DFT results

Q: What does r2SCAN give for Zr9Na2O6N6 in C2/m?
A: The magnetization M is 0.00 μB/atom.

Task: estimate the r2SCAN+rVV10 result for CaPbMgTeO6 in P21.
Answer: magnetization M 0.00 μB/atom

Task: estimate the r2SCAN result for Pb3HfO8 in P2/c.
Answer: magnetization M 0.00 μB/atom

Task: estimate the PBEsol result for Zr7N8 (zirconium nitride) in Fm-3m.
Answer: magnetization M 0.00 μB/atom

Q: What does r2SCAN+rVV10 give for CsCo4Ge3 in P4/mmm?
A: The magnetization M is 0.00 μB/atom.

Q: What does HSE06+D3 give for Ge2As4S9F2 in C2/m?
A: The magnetization M is 0.00 μB/atom.

Task: estimate the r2SCAN result for intermetallic TaIrCuGa in F-43m.
Answer: magnetization M 0.00 μB/atom

Task: estimate the r2SCAN result for Zn2Ga2O5 (zinc gallium oxide) in R3m.
Answer: magnetization M 0.00 μB/atom

Q: What does r2SCAN give for BaCa4O5 (barium calcium oxide) in I4/m?
A: The magnetization M is 0.00 μB/atom.

Task: estimate the r2SCAN result for Ir5Ge2B in I4/mcm.
Answer: magnetization M 0.00 μB/atom

Q: What does r2SCAN+U give for RaCu2O4 (radium copper oxide) in P4/mnc?
A: The magnetization M is 0.00 μB/atom.

Task: estimate the r2SCAN+U result for Al2NiGeO6 in R3 (remark: the magnetic order is undecided).
Answer: magnetization M 0.20 μB/atom

Q: What does PBEsol give for intermetallic Y2Ni2In in Cmmm?
A: The magnetization M is 0.00 μB/atom.

Task: estimate the r2SCAN result for Ni4PtB3 (nickel platinum boride) in I4/mcm.
Answer: magnetization M 0.00 μB/atom

Task: estimate the r2SCAN+rVV10 result for wurtzite AlP.
Answer: magnetization M 0.00 μB/atom

Task: estimate the r2SCAN result for Ag3SbO4 in P4122.
Answer: magnetization M 0.00 μB/atom

Q: What does r2SCAN give for Ga2PBr3 in I-42d?
A: The magnetization M is 0.00 μB/atom.

Q: What does r2SCAN give for RbHf2W3N6 (rubidium hafnium tungsten nitride) in P-6m2?
A: The magnetization M is 0.00 μB/atom.

Q: What does HSE06 give for SrGa12O19 (strontium gallium oxide) in P63/mmc?
A: The magnetization M is 0.00 μB/atom.

Q: What does r2SCAN give for La3Y2Al3O12 (lanthanum yttrium aluminum oxide) in Ia-3d?
A: The magnetization M is 0.00 μB/atom.

Q: What does r2SCANh give for PtGe15O32 in C2?
A: The magnetization M is 0.00 μB/atom.

Q: What does r2SCAN give for Cd2Ti4N3 (cadmium titanium nitride) in P-6m2?
A: The magnetization M is 0.00 μB/atom.

Task: estimate the r2SCAN+rVV10 result for LuYO4 in P21/m.
Answer: magnetization M 0.00 μB/atom

Task: estimate the r2SCAN result for Al4InNa3Rb8F24 in Pm-3m.
Answer: magnetization M 0.00 μB/atom

Q: What does r2SCAN give for K3Bi2As3O12 in C2/c?
A: The magnetization M is 0.00 μB/atom.

Task: estimate the r2SCAN+rVV10 result for intermetallic CsAgZn12Al2 in P321.
Answer: magnetization M 0.00 μB/atom

Task: estimate the r2SCAN result for tetragonal YC2 in I4/mmm.
Answer: magnetization M 0.00 μB/atom

Task: estimate the r2SCAN result for BiB3S6 in P63/m.
Answer: magnetization M 0.00 μB/atom

Task: estimate the r2SCAN result for GdBaB3C3 in Cmce.
Answer: magnetization M 0.00 μB/atom

Q: What does r2SCAN give for MgGdBO4 in P21/c?
A: The magnetization M is 0.00 μB/atom.

Q: What does r2SCAN give for intermetallic LiRh3Cu4In8 in Pm-3m?
A: The magnetization M is 0.00 μB/atom.

Task: estimate the r2SCAN result for SrLa3Al4O12 (strontium lanthanum aluminum oxide) in Im-3m.
Answer: magnetization M 0.00 μB/atom